{"formula": "SrAu2", "sg": "P6/mmm, no. 191", "case": "neutral missing strontium atom (v_Sr), Sr-rich case, periodic cell with 36 atoms", "xc": "DFT (PBE)", "E_form [eV]": 3.15}
{"formula": "AgCu3O2", "sg": "R-3m, no. 166", "case": "neutral interstitial hydrogen atom (H_i), 24 atoms per supercell, pure elements as reference", "xc": "optB88-vdW", "remark": "doubtful: it includes the strain energy of another functional's geometry", "E_form [eV]": 0.94}
{"formula": "Hf2GeSiO8", "sg": "I-4, no. 82", "case": "neutral oxygen interstitial (O_i), 24 atoms per supercell, pure elements as reference", "xc": "DFT (PBE)", "E_form [eV]": 2.52}
{"formula": "ScSb3Te6", "sg": "Cm", "case": "neutral Te vacancy (site 4 of 6), 30-atom cell, from the pure elements", "xc": "DFT (LDA)", "remark": "doubtful: it includes the strain energy of another functional's geometry", "E_form [eV]": 1.46}
{"formula": "B6P (boron subphosphide)", "sg": "R-3m, no. 166", "case": "neutral boron-on-phosphorus antisite defect (B_P), P-rich case, periodic cell with 28 atoms", "xc": "DFT (PBEsol)", "E_form [eV]": 4.50}
{"formula": "Sn2Si5Ge7", "sg": "Imm2, no. 44", "case": "neutral missing germanium atom (v_Ge) (site 2 of 4), 28 atoms per supercell, pure elements as reference", "xc": "DFT (PBE)", "remark": "doubtful: it includes the strain energy of another functional's geometry", "E_form [eV]": 1.27}
{"formula": "ScSi2TaO8", "sg": "I-4m2, no. 119", "case": "neutral missing silicon atom (v_Si) (site 1 of 2), 36 atoms per supercell, pure elements as reference", "xc": "MACE-MPA-0 (machine-learned potential)", "E_form [eV]": 11.84}
{"formula": "CdHgS2", "sg": "P3m1, no. 156", "case": "neutral sulfur interstitial (S_i), 36 atoms per supercell, pure elements as reference", "xc": "revTPSS", "remark": "doubtful: it includes the strain energy of another functional's geometry", "E_form [eV]": 1.43}
{"formula": "GeSi2N4", "sg": "Pm, no. 6", "case": "neutral missing germanium atom (v_Ge) (site 2 of 2), 28 atoms per supercell, pure elements as reference", "xc": "PBEsol+D3", "remark": "doubtful: it includes the strain energy of another functional's geometry", "E_form [eV]": 8.98}
{"formula": "beta1-Cu3Al", "sg": "Fm-3m, no. 225", "case": "neutral missing copper atom (v_Cu) (next to 4 Al and 4 Cu), Al-rich case, periodic cell with 32 atoms", "xc": "r2SCAN+D3(BJ)-ATM", "E_form [eV]": 0.56}
{"formula": "B27 titanium monosilicide", "case": "neutral missing silicon atom (v_Si), Ti-rich case, periodic cell with 32 atoms", "xc": "DFT (r2SCAN)", "remark": "doubtful: it includes the strain energy of another functional's geometry", "E_form [eV]": 1.33}
{"formula": "TaSiC2", "sg": "R3m, no. 160", "case": "neutral interstitial hydrogen atom (H_i), 28 atoms per supercell, pure elements as reference", "xc": "DFT (PBE)", "remark": "doubtful: it includes the strain energy of another functional's geometry", "E_form [eV]": 0.27}
{"formula": "zinc-blende AlAs", "sg": "F-43m", "case": "neutral As-on-Al antisite, 54-atom cell, As-rich", "xc": "PBE+D3", "remark": "doubtful: it includes the strain energy of another functional's geometry", "E_form [eV]": 1.11}
{"formula": "VSiC2", "sg": "P63mc, no. 186", "case": "neutral missing carbon atom (Va_C) (next to 3 Si and 1 V), 32 atoms per supercell, pure elements as reference", "xc": "DFT (PBE)", "remark": "doubtful: it includes the strain energy of another functional's geometry", "E_form [eV]": 1.85}
{"formula": "MgHfB4", "sg": "Pmmm", "case": "neutral B vacancy (site 1 of 2), 24-atom cell, from the pure elements", "xc": "TPSS", "remark": "doubtful: it includes the strain energy of another functional's geometry", "E_form [eV]": 2.75}
{"formula": "Ti2Pt2GeSi", "sg": "P-4m2, no. 115", "case": "neutral missing titanium atom (v_Ti) (site 1 of 2), in-plane strain: -0.75% biaxial, plane: (001), cell size: 48 atoms, μ_i = μ_i(pure element)", "xc": "DFT (PBE)", "remark": "doubtful: it includes the strain energy of another functional's geometry", "E_form [eV]": 4.20}
{"formula": "CoNi3Si8", "sg": "C2/m, no. 12", "case": "neutral missing nickel atom (v_Ni) (site 1 of 2), 36 atoms per supercell, pure elements as reference", "xc": "DFT (PBE)", "E_form [eV]": 2.47}
{"formula": "WMo3S8", "sg": "Pmm2, no. 25", "case": "neutral missing molybdenum atom (v_Mo) (site 3 of 3), 24 atoms per supercell, pure elements as reference", "xc": "DFT (LDA)", "remark": "doubtful: it includes the strain energy of another functional's geometry", "E_form [eV]": 7.10}
{"formula": "CoPtSi2", "sg": "Pmn21, no. 31", "case": "neutral interstitial hydrogen atom (H_i), 32 atoms per supercell, pure elements as reference", "xc": "DFT (r2SCAN)", "remark": "doubtful: it includes the strain energy of another functional's geometry", "E_form [eV]": 0.70}
{"formula": "Al3GaO6", "sg": "Cm, no. 8", "case": "neutral missing aluminum atom (v_Al) (site 2 of 3), 30 atoms per supercell, pure elements as reference", "xc": "MACE-MPA-0 (machine-learned potential)", "E_form [eV]": 12.41}
{"formula": "CaPd2P2", "sg": "I4/mmm", "case": "neutral P vacancy, 25-atom cell, from the pure elements", "xc": "DFT (PBEsol)", "E_form [eV]": 1.99}
{"formula": "ScBiAl2O6", "sg": "R3, no. 146", "case": "neutral missing aluminum atom (v_Al) (site 2 of 2), 40 atoms per supercell, pure elements as reference", "xc": "DFT (LDA)", "remark": "doubtful: it includes the strain energy of another functional's geometry", "E_form [eV]": 10.93}
{"formula": "SrNi2As2", "sg": "I4/mmm, no. 139", "case": "neutral arsenic interstitial (As_i), biaxial ε_∥ = +1.2%, (001) plane in the ordered lattice's basis, cell size 25 atoms, μ_i at pure-element values", "xc": "SevenNet-l3i5 (machine-learned potential)", "E_form [eV]": 1.95}
{"formula": "ZrSiO4 (zirconium orthosilicate)", "sg": "Imm2, no. 44", "case": "neutral missing silicon atom (v_Si), 36 atoms per supercell, pure elements as reference", "xc": "RPBE", "remark": "doubtful: it includes the strain energy of another functional's geometry", "E_form [eV]": 12.64}
{"formula": "RuO2 (ruthenium oxide)", "sg": "P42/mnm, no. 136", "case": "neutral missing ruthenium atom (v_Ru), Ru-rich case, periodic cell with 24 atoms", "xc": "DFT (PBE)", "E_form [eV]": 2.55}
{"formula": "AuCu3-type LuGa3", "case": "neutral missing gallium atom (v_Ga), Ga-rich case, periodic cell with 32 atoms", "xc": "DFT (PBEsol)", "remark": "doubtful", "E_form [eV]": 1.24}
{"formula": "ZrPtSe3Te", "sg": "P3m1", "case": "neutral Pt vacancy, 24-atom cell, from the pure elements", "xc": "optB88-vdW", "remark": "doubtful: it includes the strain energy of another functional's geometry", "E_form [eV]": 2.63}
{"formula": "MgZn7O8", "sg": "Pm, no. 6", "case": "neutral missing oxygen atom (v_O) (site 3 of 8), 32 atoms per supercell, pure elements as reference", "xc": "RPBE", "remark": "doubtful: it includes the strain energy of another functional's geometry", "E_form [eV]": 3.28}
{"formula": "SC16 gallium(III) arsenide", "case": "neutral missing gallium atom (v_Ga), Ga-rich case, periodic cell with 32 atoms", "xc": "PET-MAD-S 1.6 (machine-learned potential)", "E_form [eV]": 2.34}
{"formula": "ZrSiC2", "sg": "R3m, no. 160", "case": "neutral missing silicon atom (v_Si), 28 atoms per supercell, pure elements as reference", "xc": "SevenNet-l3i5 (machine-learned potential)", "E_form [eV]": 5.10}
{"formula": "Cu2CdSiSe4", "sg": "I-4", "case": "neutral Se interstitial, 32-atom cell, from the pure elements", "xc": "DFT (PBE)", "E_form [eV]": 1.92}
{"formula": "NaTaN2", "sg": "R-3m, no. 166", "case": "neutral missing sodium atom (v_Na), 28 atoms per supercell, pure elements as reference", "xc": "MS2", "remark": "doubtful: it includes the strain energy of another functional's geometry", "E_form [eV]": 2.73}